When intermetallic Pd2AuZn4 (I4/mmm, no. 139) is calculated with r²SCAN, the ΔHf is -0.37 eV atom⁻¹. When YMg9Pd3 (C2/m) is calculated with r²SCAN, the ΔHf is -0.38 eV atom⁻¹. We ran r²SCAN on Y3AgSn3 (C2/m) and found that its ΔHf is -0.73 eV atom⁻¹. We ran r²SCAN on intermetallic Pt2Zn3In2 (P6_3/mmc, no. 194) and found that its ΔHf is -0.49 eV atom⁻¹. When Sr2Si3 (strontium silicide) (Cmcm, no. 63) is calculated with r²SCAN, the ΔHf is -0.45 eV atom⁻¹. We ran r2SCAN+rVV10 on CaLa3Y3Se8 (R-3m) and found that its ΔHf is -2.23 eV atom⁻¹. We ran r2SCAN+U on yttrium orthochromite (YCrO3) (C2/c, no. 15) and found that its ΔHf is -3.17 eV atom⁻¹. We ran r²SCAN on Ir4Ag2B3 (iridium silver boride) (Amm2, no. 38) and found that its ΔHf is -0.18 eV atom⁻¹. When C8H30N4O24Sc2 (P-1, no. 2) is calculated with r2SCAN+rVV10, the ΔHf is -0.84 eV atom⁻¹. When TlCrP2O7 (P21/c) is calculated with r2SCAN+U, the ΔHf is -2.35 eV atom⁻¹. When Ni3PtO2(BO3)2 (C2/m, no. 12) is calculated with r2SCAN+U, the ΔHf is -1.69 eV atom⁻¹. When RbMgCrCl6 (rubidium magnesium chromium chloride) (P312, no. 149) is calculated with r2SCAN+U+rVV10, the ΔHf is -1.86 eV atom⁻¹.